Calculated properties

Calculations on Sb on the S site (site 1 of 4) in MoSnS2Se2 (space group P1, No. 1) (1-in-12 replacement) with rVV10 yield a substitution energy of 0.07 eV.

With DFT-r2SCAN, we obtain for S on the Se site (site 1 of 3) in Sn5TeSe5 (space group P-1, No. 2) (1-in-15 replacement) a substitution energy of 0.01 eV.

Calculations on BiInAu (space group R-3m, No. 166) with DFT-PBEsol yield a density of states N(E) averaged over approximately E_F ± 0.2 eV of 0.374 states/eV per atom.

Calculations on a (1 1 0) slab of IrYb (space group Pm-3m, No. 221) (6.9-Å-thick slab) with DFT-r2SCAN yield a γ_surf of 1.57 J/m^2.